Computed values

Task: estimate the PBEsol result for Zn substituting for Cu (16-fold site) in LuCu5 (space group F-43m) (1 in 20) (remark: doubtful: it includes the strain energy of another functional's geometry).
Answer: energy of substitution -0.34 eV

Task: estimate the optB86b-vdW result for substitutional Cl on the Te site in trigonal Mo$_{2}$SSe$_{2}$Te (space group P3m1) (+1.6% biaxial strain in the (0001) plane, 1/4 doping) (remark: doubtful: it includes the strain energy of another functional's geometry).
Answer: energy of substitution -0.39 eV

Q: What does r²SCAN give for substitutional P on the N site (site 1 of 3) in orthorhombic Ti$_{7}$HfN$_{4}$ (space group Amm2) (1-in-8 replacement)?
A: The energy of substitution is 2.54 eV.

Task: estimate the r²SCAN result for P substituting for S (next to 2 Sn and 1 Ti) in TiSn3S8 (space group R-3m) (1 in 16).
Answer: energy of substitution 2.19 eV

Task: estimate the PBE result for B substituting for Si (site 1 of 2) in 4H-SiC (space group P63mc) (1 in 16) (remark: doubtful: it includes the strain energy of another functional's geometry).
Answer: energy of substitution 2.36 eV

Task: estimate the PBE result for Br substituting for Se (site 2 of 6) in MgZnSe2 (space group P3m1) (1 in 18).
Answer: energy of substitution 1.32 eV

Q: What does PBE give for substitutional Cd on the Al site in α-rubidium tetrafluoroaluminate (space group P4/mbm) (1-in-4 replacement)?
A: The energy of substitution is 8.45 eV.

Task: estimate the PBEsol result for substitutional I on the Te site (next to 3 Ge) in a sheet of GeSb$_{2}$SeTe$_{3}$ (1-in-12 replacement).
Answer: energy of substitution -0.29 eV